Simulation summary

Compound	Space group	Case	Theory	Remark	Result
Fm-3m RbI(100) on P63mc ZnO(10-10)	-	-	r2SCAN+rVV10 with HSE06 band edges	-	hole barrier from RbI into ZnO -0.293 eV; electron barrier from ZnO into RbI 1.79 eV
PtSSe on ZrSe2	-	-	HSE06 with r2SCAN's spin-orbit shift	-	theoretical energy gap of ZrSe2 1.08 eV; theoretical energy gap of PtSSe 2.11 eV
hexagonal MnSb(10-10)/hexagonal Zr(10-11) stack	-	-	r2SCAN+rVV10	-	work of separation per unit area 2.53 J m-2; minimum distance across the interface d_min 2.79 Å; work function difference (MnSb minus Zr) 0.824 eV
orthorhombic Ca2Si(100) on a hexagonal BeO(11-20) substrate	-	-	r2SCAN+rVV10 with HSE06 band edges	-	hole barrier from Ca2Si into BeO 6.60 eV; electron barrier from BeO into Ca2Si -2.32 eV
Pm2YSi2	P4/mbm	compare: mixture	PBEsol	4f levels left out	DFT energy gap at the PBEsol level 0.00 eV
orthorhombic Ag3PSe4(010)/cubic SrF2(111) stack	-	-	r2SCAN+rVV10	-	work of separation per unit area 0.344 J m-2; minimum distance across the interface d_min 2.57 Å; dipole-induced potential shift at the interface 0.444 eV
F-43m GaP(110) on R-3 Y6WO12(01-12)	-	-	r2SCAN+rVV10 with HSE06 band edges	-	hole barrier from GaP into Y6WO12 1.84 eV; electron barrier from Y6WO12 into GaP -0.368 eV
interface of Ba0.5Pb0.5Zr0.25Hf0.75O3 with SrZrO3 on a (001) BaSnO3 substrate	-	-	a dielectric-dependent hybrid + SOC	-	hole barrier from Ba0.5Pb0.5Zr0.25Hf0.75O3 into SrZrO3 0.864 eV; theoretical energy gap of Ba0.5Pb0.5Zr0.25Hf0.75O3 4.43 eV; theoretical energy gap of SrZrO3 5.92 eV
BiOCl(001) (matlockite structure) covered by Au(001)	-	-	r2SCAN+rVV10 with HSE06 band edges	-	electron injection barrier 0.305 eV
CaZrSb	P4/nmm	-	r²SCAN	-	theoretical energy gap 0.00 eV
cubic CuI(110)/cubic Si(110) stack, fit 2	-	-	r2SCAN+rVV10	-	work of separation per unit area 1.05 J m-2; minimum distance across the interface d_min 2.31 Å; dipole-induced potential shift at the interface -0.315 eV
bcc Na(111)/hexagonal NbSe2(0001) stack, fit 2	-	-	r2SCAN+rVV10	-	work of separation per unit area 1.58 J m-2; minimum distance across the interface d_min 2.85 Å; work function difference (Na minus NbSe2) -3.09 eV
cubic BaS(100)/cubic InAs(110) stack, fit 2	-	-	r2SCAN+rVV10	-	work of separation per unit area 0.483 J m-2; minimum distance across the interface d_min 2.71 Å; dipole-induced potential shift at the interface -1.86 eV
In0.625Ga0.375Sb/In0.5625Al0.4375Sb on InSb(001)	-	-	HSE06 + SOC	a layer has next to no gap	electron barrier from In0.625Ga0.375Sb into In0.5625Al0.4375Sb 0.545 eV; hole barrier from In0.625Ga0.375Sb into In0.5625Al0.4375Sb 0.194 eV; theoretical energy gap of In0.625Ga0.375Sb -0.135 eV; theoretical energy gap of In0.5625Al0.4375Sb 0.604 eV
orthorhombic SrBi2Ta2O9(100) on a tetragonal SrS2(112) substrate	-	-	r2SCAN+rVV10 with HSE06 band edges	-	hole barrier from SrBi2Ta2O9 into SrS2 -2.89 eV; electron barrier from SrS2 into SrBi2Ta2O9 -1.53 eV
hexagonal ZrNi3(10-10)/cubic TiC(100) stack, fit 2	-	-	r2SCAN+rVV10	-	work of separation per unit area 3.33 J m-2; minimum distance across the interface d_min 1.98 Å; work function difference (ZrNi3 minus TiC) 0.167 eV
cubic Li2S(111) covered by orthorhombic LaRh(010)	-	-	r2SCAN+rVV10 with HSE06 band edges	this method failed a lab check: a barrier's change between two metals on one substrate	electron injection barrier 0.858 eV; hole injection barrier 3.47 eV
Tm/InAlP2(001) Schottky junction	-	-	r²SCAN	-	specific interfacial energy -2.74 J m-2
pyroxene-type BiGaO3	-	-	r²SCAN	-	calculated density 7.79 g/cc; formation energy ΔE_cp relative to the most competing phases 16 meV per atom; energy of cohesion 4.41 eV/atom
Fm-3m ScS(100) on F-43m CdS(100)	-	-	r2SCAN+rVV10 with HSE06 band edges	this method failed a lab check: a barrier's change between two metals on one substrate	electron injection barrier 0.0448 eV; hole injection barrier 2.07 eV
cubic ZrO2(110) on a cubic AlAs(110) substrate	-	-	r2SCAN+rVV10 with HSE06 band edges	-	hole barrier from ZrO2 into AlAs -3.15 eV; electron barrier from AlAs into ZrO2 -0.131 eV
tetragonal Ta2B(101)/rhombohedral Bi3Se4(0001) stack	-	-	r2SCAN+rVV10	-	work of separation per unit area 2.93 J m-2; minimum distance across the interface d_min 2.33 Å; work function difference (Ta2B minus Bi3Se4) -1.28 eV
γ-Bi2MoO6(110)/tetragonal CaHI(001) stack	-	-	r2SCAN+rVV10	-	work of separation per unit area 0.259 J m-2; minimum distance across the interface d_min 3.31 Å; dipole-induced potential shift at the interface 0.0710 eV
L12 ScRh3(100)/β-Mo2N(001) stack	-	-	r2SCAN+rVV10	-	work of separation per unit area 4.06 J m-2; minimum distance across the interface d_min 2.18 Å; work function difference (ScRh3 minus Mo2N) 1.24 eV